Calculated properties

Q: What does LDA give for Hf2N2O in P2 (remark: doubtful: it includes the strain energy of another functional's geometry)?
A: The energy relative to the P2/c order is 2.290 meV/atom.